Simulation summary

Mn5CuF12 (Cmmm) by PBE+U -> maximum atom-resolved spin moment 4.670 Bohr magnetons
BaV2O5 (C2) by r2SCAN meta-GGA -> maximum atom-resolved spin moment 0.960 Bohr magnetons
Li2Ag2VO4 (Amm2) by PBE+U -> maximum atom-resolved spin moment 0.000 Bohr magnetons
Cr4S3Se3 (R3) by LAK -> maximum atom-resolved spin moment 2.981 Bohr magnetons
LiVBr4 (I41md) by HSE03 -> maximum atom-resolved spin moment 1.918 Bohr magnetons
CdMnGeO4 (Imma), +1.2% biaxial strain in the (001) plane by DFT (PBEsol) -> maximum atom-resolved spin moment 3.853 Bohr magnetons, E(ε) − E(0) 1.546 meV/atom, mean biaxial stress (tension positive) 1.927 GPa
MnBr2 (P-3m1), fixed CoBr2 cell by DFT (PBE) -> maximum atom-resolved spin moment 4.437 Bohr magnetons; vs observed: unstrained MnBr2 (trigonal, P-3m1): ordered moment = 5 μB (for Mn, 1.35 K)
Li4RuIrO6 (C2), ε_biax = +2.4% in the (010) plane by DFT (PBE) -> maximum atom-resolved spin moment 1.663 Bohr magnetons, E(ε) − E(0) 5.135 meV/atom, mean biaxial stress (tension positive) 3.964 GPa